Simulation summary

Q: What does PBEsol on HSE06 geometries give for Ir substituting for Hf in monoclinic hafnium oxide (space group P21/c) (charge 0, spin 1/2, about C1 symmetry, nucleus: O with 1 Ir at 2.09 Å and 3 Hf at 2.17 to 2.29 Å, 2.09 Å from the atom with the most spin)?
A: The isotropic ¹⁷O hyperfine coupling a is -10.6 MHz, the axial ¹⁷O hyperfine coupling b (A∥ = a + 2b) is -6.91 MHz, the quadrupole coupling eQVzz/h of ¹⁷O is -4.09 MHz and the net spin on the atom (in its Voronoi cell) is 0.043 electrons.